Calculated properties

Compound & Space group & Case & Theory & Remark & Result \\
\hline
hexagonal boron nitride & - & Al-on-B substitution next to a Be-on-B substitution, at the measured lattice, charge 0, spin 1/2, about C1 symmetry, nucleus: N with 2 B at 1.41 Å and 1 Be at 1.55 Å, 2.55 Å from the atom with the most spin & r2SCAN on HSE06 geometries & in a test radical the isotropic part was over 25% off the all-electron value & isotropic part of the nitrogen-14 hyperfine tensor 9.42 MHz; nitrogen-14 anisotropic hyperfine parameter (A∥ − a)/2 4.17 MHz \\
wurtzite GaN & P63mc & Ge on Ga's site next to a vacancy of N, charge +1, spin 1/2, about C3v symmetry, nucleus: N with 4 Ga at 1.94 to 1.96 Å, 4.56 Å from the atom with the most spin, mean of 6 alike & DD-PBE0 on HSE06 geometries & - & isotropic part of the nitrogen-14 hyperfine tensor 1.06 MHz; nitrogen-14 anisotropic hyperfine parameter (A∥ − a)/2 0.21 MHz; ¹⁴N quadrupole coupling constant e²qQ/h -0.06 MHz; site spin magnetisation (Voronoi-cell integration) 0.004 electrons \\
beta-silicon nitride & - & Ag-on-Si substitution, charge -1, spin 1, about Cs symmetry, nucleus: N with 2 Si at 1.64 to 1.66 Å and 1 Ag at 2.02 Å, 2.02 Å from the atom with the most spin, mean of 2 alike & HSE & - & isotropic part of the nitrogen-14 hyperfine tensor 6.30 MHz; nitrogen-14 anisotropic hyperfine parameter (A∥ − a)/2 2.74 MHz; ¹⁴N quadrupole coupling constant e²qQ/h -1.63 MHz; ηQ 0.54; site spin magnetisation (Voronoi-cell integration) 0.170 electrons; s-orbital spin population in the atom's PAW sphere 0.006 electrons \\
wurtzite AlN & P63mc & Ca on Al's site next to Ge on Al's site, charge +1, spin 1/2, about C1 symmetry, nucleus: N with 4 Al at 1.86 to 1.91 Å, 2.78 Å from the atom with the most spin & HSE & - & isotropic part of the nitrogen-14 hyperfine tensor 4.06 MHz; nitrogen-14 anisotropic hyperfine parameter (A∥ − a)/2 3.18 MHz; ¹⁴N quadrupole coupling constant e²qQ/h -0.09 MHz; site spin magnetisation (Voronoi-cell integration) 0.055 electrons; s-orbital spin population in the atom's PAW sphere 0.002 electrons; Np↑ − Np↓ in the atom's PAW sphere 0.041 electrons \\
periclase (magnesium oxide) & - & N-on-O substitution next to a N-on-O substitution, charge +2, spin 1, about D2h symmetry, nucleus: N with 1 N at 1.30 Å and 4 Mg at 2.03 to 2.32 Å, part of the defect and with the most spin, mean of 2 alike & DD-PBE0 on HSE06 geometries & - & isotropic part of the nitrogen-14 hyperfine tensor 12.8 MHz; nitrogen-14 anisotropic hyperfine parameter (A∥ − a)/2 -11.8 MHz; ¹⁴N quadrupole coupling constant e²qQ/h 1.78 MHz; site spin magnetisation (Voronoi-cell integration) 0.857 electrons \\
hexagonal La2O3 & P-3m1 & F on O's site next to N on O's site, charge -1, spin 1/2, on the O site with 6 La at a mean 2.73 Å and the O site with 4 La at a mean 2.39 Å, about Cs symmetry, nucleus: N with 4 La at 2.30 to 2.40 Å, part of the defect, 4.63 Å from the atom with the most spin & HSE & this charge is never the stable one; the defect's images may have set the spin's place & isotropic part of the nitrogen-14 hyperfine tensor 0.67 MHz; nitrogen-14 anisotropic hyperfine parameter (A∥ − a)/2 1.74 MHz; ¹⁴N quadrupole coupling constant e²qQ/h 0.94 MHz; ηQ 0.72; site spin magnetisation (Voronoi-cell integration) 0.060 electrons; s-orbital spin population in the atom's PAW sphere 0.001 electrons \\